Calculated properties

Q: What does r2SCAN meta-GGA give for an In atom (with a share of the trapped electrons; neighbours O at 2.21, 2.25, 2.31, 2.35 and 2.40 Å; nearest metal In at 2.84 Å; 5.91 Å from the defect) at interstitial H (charge -1; as a hydroxyl; nearest metals In at 2.5 Å, In at 2.6 Å, In at 2.7 Å, Ga at 2.8 Å and Ga at 3.1 Å) in amorphous In-Ga-O with In:Ga = 2:1 (remark: not checked against measurements; a learned potential made the glass; metals trap two of the electrons, and in HSE06 such forms are almost never as stable as charge +1; includes a lasting rearrangement of the glass; without the cell's charged background, about 0.2 eV higher per unit of positive charge; with the core hole its sign may differ)?
A: The initial-state In 1s binding-energy shift (relative to its element's mean in the defect-free film) is 0.35 eV and the initial-state In 1s binding-energy shift (relative to the same atom without the defect) is 0.12 eV.

Task: estimate the r2SCAN meta-GGA result for an In atom (bonded to 6 O; 2.49 Å from the defect) at an O vacancy holding one H (charge -1; as H on metal; the missing O was bonded to 3 In and 1 Zn; nearest metals In at 1.9 Å, In at 2.1 Å, In at 2.6 Å, Zn at 2.7 Å and In at 2.9 Å) in amorphous In-Zn-O with In:Zn = 2:1 (remark: not checked against measurements; a learned potential made the glass; it may ionize in a larger cell; metals trap two of the electrons, and in HSE06 such forms are almost never as stable as charge +1; without the cell's charged background, about 0.2 eV higher per unit of positive charge; with the core hole its sign may differ).
Answer: initial-state In 1s binding-energy shift (relative to its element's mean in the defect-free film) 0.26 eV and initial-state In 1s binding-energy shift (relative to the same atom without the defect) 0.26 eV